Simulation summary

1. ordered In1.5Al0.5O3 [R3]: GGA-PBEsol volume 11.6 Å³/atom
2. ordered Mg0.5Zn0.5O [Pmmn], +1% biaxial strain in the (010) plane: GGA-PBEsol lattice constant a 3.038 Å, lattice constant b 4.203 Å, lattice constant c 6.047 Å, density 5.234 g/cm³, mean distance to the nearest neighbour 2.102 Å, shortest distance from Zn to its first shell of neighbours 2.102 Å